Computed values

ThMn7Pt24 (Amm2) by DFT-r2SCAN -> ΔHf -0.49 eV per atom
Cs2Ba2SrO4 (P3m1) by r2SCAN+rVV10 -> incompressibility 35 GPa
AgCuAl2O4 (C2/c) by r2SCAN+rVV10 -> ΔHf -2.26 eV per atom
Tl4In2Cr3HfTi2Se16 (P-1) by DFT-r2SCAN (remark: the magnetic order is undecided) -> magnetization M 0.10 μB/atom
Cs3K(TeO3)2 (P321) by r2SCAN+rVV10 -> magnetization M 0.00 μB/atom
La2Ni2Si (Cmcm), (010) surface, no spin by DFT-PBEsol -> work function Φ 2.42 eV
Zr2AlN (Cmcm) by DFT-r2SCAN -> mean atomic volume 15.9 A^3/atom
Mo2Tc2C3 (P-6m2), face: (0 0 1), rich: C by DFT-r2SCAN -> γ_(001) (most stable termination, C-rich limit) 3.24 J/m², Φ of the (001) surface (lowest-energy termination, C-rich limit) 4.35 eV
Nb2CuZn2Al (C2/m) by r2SCAN, harmonic -> minimum optical phonon frequency at q = 0 (r2SCAN, imaginary given as negative) 107 cm-1, r2SCAN wavenumber of the highest optical mode at Γ excluding the non-analytical term 420 cm-1, lowest r2SCAN phonon frequency at zone-boundary points q = G/2 (negative if imaginary) 111 cm-1, frequency of the most unstable phonon mode from r2SCAN (negative, or 0 if all modes are stable) 0 cm-1, maximum phonon wavenumber at the r2SCAN level 420 cm-1, first moment of the normalized r2SCAN phonon density of states 198 cm-1
BiW2Se3SBr2Cl (C2), arsenic on the selenium site (As_{Se}) by r2SCAN+rVV10, against HSE06's band edges -> acceptor level position above Ev 0.22 eV, deepest defect level measured from the nearest band edge 0.22 eV, acceptor PL peak energy 1.58 eV, defect capture barrier Eb (classical) 8.89 eV
Rb5C6 (C2221), (010) surface by r2SCAN+rVV10 -> γ_surf 0.13 J/m²
Li4OBrCl (P4/nmm) by DFT-r2SCAN -> mean atomic volume 14.2 A^3/atom